Formula  Space group  Method  Remark  Formation energy [eV per atom]
LiAgS  F-43m, No. 216  rSCAN  -  -0.8
ZrWTi2Si4  Pm  optPBE-vdW  -  -0.5
Na2ThP2  P-3m1, No. 164  r2SCAN  -  -1.1
HfTi2Ru3  P4/mmm  LDA  doubtful: it includes the strain energy of another functional's geometry  -0.7